La3WO6Cl3 [P6_3/m] / r²SCAN shifted to the HSE06 gap / long-wavelength index of refraction 2.09 / ion-clamped dielectric constant 4.38 / RI at 589 nm 2.14 / optical birefringence (λ → ∞) 0.085 / birefringence at a wavelength of 589 nm 0.095 / constringence 33
Cd3ZnCl8 [R-3m] / r²SCAN+rVV10 shifted to the HSE06 gap / long-wavelength index of refraction 1.85 / ion-clamped dielectric constant 3.43 / RI at 589 nm 1.88 / optical birefringence (λ → ∞) 0.044 / birefringence at a wavelength of 589 nm 0.047 / constringence 39